Computed values

reaction Ni(tmeda)(C2H5)Cl* → Ni(tmeda)(C2H4)Cl* + H* on Al-terminated Ni2Al3(10-11), tmeda: tetramethylethylenediamine; harmonic transition-state theory on RPBE//rev-vdW-DF2 (remark: a bond is so stretched that an adsorbate may be little more than its pieces; a pose with a barely broken bond is lower; further bonds break past the saddle); log10 of the forward rate constant in s⁻¹ (200 °C): -2.5; log10 of the forward rate constant in s⁻¹ (300 °C): 0.2; log10 of the forward rate constant in s⁻¹ (400 °C): 2.1
HfF4(100), ligand transfer F* + TiCl4 → Cl* + TiFCl3, which hands Cl to a top Hf atom (originally bonded to 6 F; already with 1 Cl in place of as many F), 1.52 nm² cell; r2SCAN+rVV10; zero-point correction to the activation barrier (from the adsorbed state): -0.01 eV; zero-point correction to the transition-state energy (relative to the separated reactants): 0.03 eV; zero-point correction to the adsorption energy before reaction: 0.04 eV; zero-point correction to the reaction energy (from the separated reactants to the separated products): 0.00 eV
Ir(acac)3* → Ir(CH<sub>3</sub>C(O)CHC(CH<sub>2</sub>)O)(acac)2* + H* on Ir(100), acac: acetylacetonate; r2SCAN+rVV10//rev-vdW-DF2 (remark: the same calculation in rev-vdW-DF2 missed its lab check); activation barrier from the adsorbed reactant: 0.62 eV; energy of the transition state relative to the gas-phase reactant: -3.30 eV
the reaction Rh(CH2CHCH2)(CO)* → Rh(CH2CHCH2)* + CO* on Si-terminated MnP-type RhSi(011) (axes b < a < c) precovered with 6.3 Cl per nm², 1.58 nm² cell; optB88-vdW//rev-vdW-DF2 (remark: the same calculation in rev-vdW-DF2 missed its lab check on clean surfaces' barriers; the barrier may be far too high, as the path may not begin at the reactant's lowest pose); activation barrier from the adsorbed reactant: 0.98 eV; reverse activation barrier from the separately adsorbed products: 1.13 eV
c-indium(III) oxide, Si–O complex (Si<sub>In</sub>–O<sub>i</sub>), charge -1, C1 symmetry, local vibrational mode: the 3rd highest of 6 found about its light atoms, mainly a stretch of O-Si; PBEsol at r2SCAN's lattice (remark: its lab check passed, but had no case like this; further local modes may be missing); harmonic wavenumber: 850 cm-1
hexagonal boron nitride, Be–Si complex (BeB–SiB), at the measured lattice, charge -1, spin 1/2, about C1 symmetry, nucleus: B with 3 N at 1.40 to 1.47 Å, 2.54 Å from the atom with the most spin; r2SCAN on HSE06 geometries (remark: this charge is never the stable one); quadrupole coupling eQVzz/h of ¹¹B: 3.79 MHz; net spin on the atom (in its Voronoi cell): 0.011 electrons
F-bearing a-SiO<sub>2</sub> + 4.1 HF(ads)/nm² in a rearranged geometry, reaction HF(g) → HF(surface, split or whole), A = 1.45 nm² per surface cell; HSE06//r2SCAN+rVV10 (remark: not checked against measurements; a rebuilt layer, which a real surface needn't reach; one patch of a glass that a learned potential made); mean reaction energy (from 2.8 per nm² up to this coverage): -0.63 eV
amorphous InGaZnO_x (In/Ga/Zn molar ratio 5/1/6), In atom (bonded to 6 O; 2.81 Å from the defect) at interstitial H (charge +1; as a hydroxyl; nearest metals In at 2.6 Å, Zn at 2.7 Å, In at 2.8 Å, In at 2.8 Å and Ga at 2.9 Å); LAK on r2SCAN geometries (remark: such values missed their lab check, which had only other elements; a learned potential made the glass); quadrupole coupling C_Q of ¹¹⁵In: 149 MHz
Ge (germanium) [#227], decohesion between adjacent (111) planes; r²SCAN (remark: this method missed its lab check; leaves out plastic flow and lattice trapping); Griffith mode-I fracture toughness: 0.56 MPa m^0.5
Al,Ta:Hf<sub>0.5</sub>Zr<sub>0.5</sub>O<sub>2</sub>, orthorhombic Pbcn, 6.25% Al + 6.25% Ta on cation sites, on a (001) polar-phase template at -2% epitaxial strain, in its own energetically favored orientation, one Hf<sub>14</sub>Zr<sub>14</sub>Al<sub>2</sub>Ta<sub>2</sub>O<sub>64</sub> quasirandom configuration; GGA-PBEsol (remark: not checked against measurements); shortest edge of the pseudocubic cell: 4.896 Å; middle edge of the pseudocubic cell: 5.138 Å; longest edge of the pseudocubic cell: 5.659 Å
amorphous In-Zn oxide (In:Zn = 5:1), O atom (bonded to 2 In and 2 Zn at 1.96 to 2.39 Å), defect-free, quenched sample 4; HSE06 on r2SCAN geometries (remark: such values missed their lab check; a learned potential made the glass; the sign means little, as η is near 1); quadrupole coupling C_Q of ¹⁷O: 1.67 MHz
the gas-phase dissociative electron attachment e⁻ + La(SiMe3)Cl2 → LaCl2 + SiMe3⁻; B2GP-PLYP-D3(BJ)//ωB97X-D3(BJ) (remark: not checked against measurements); thermochemical threshold energy at 0 K: 1.59 eV
shorted FeCAP made of (001)-oriented Pca21 Hf<sub>0.5</sub>Zr<sub>0.5</sub>O<sub>2</sub> and Mo(110) electrodes, 8 cation planes thick, ordered alloy, bcc Mo strained to fit the film, abrupt single-domain model, polarization counted from cubic fluorite, polarized from bottom to top, with one O moved from the film's outermost layer into the electrode at the bottom interface, one per 79 Å², neutral cell; r2SCAN+rVV10 (remark: not checked against measurements); number of electrons that the defect gives the bottom electrode's own atoms (Bader): -0.25; depth of the moved O past the electrode's first metal plane: 0.80 Å
first TS of the aqueous Sn(OH)<sub>2</sub>F-OSn(OH)<sub>3</sub> + HCl reaction (Sn-O bond breaking, cluster model of SnO<sub>2</sub>), 3 further explicit waters, etchant at 1 mol/L, its parts already together, a path on which the metal first binds the new group; at this point: Sn-Cl forms; ωB97M-V/SMD//B3LYP-D4; Sn-O Wiberg bond order (bond to the leaving group): 0.38; intrinsic atomic orbital charge on the central Sn: 1.98 e; intrinsic atomic orbital charge on the leaving O: -0.85 e; Sn-Cl Wiberg bond order (forming bond): 0.16
reaction cyclo[CCHCHCHCH]* → CHCHCHCHC* on Si-terminated hexagonal MoSi2(10-11); RPBE//rev-vdW-DF2; activation barrier from the adsorbed reactant: 1.33 eV
reaction Rh(acac)(CO)2* + O* → Rh(CH3C(O)CHC(CH2)O)(CO)2* + OH* on Rh(100), acac: acetylacetonate; r2SCAN+rVV10//rev-vdW-DF2 (remark: this method puts whole depositions too far uphill); reaction energy (each species adsorbed separately): -0.23 eV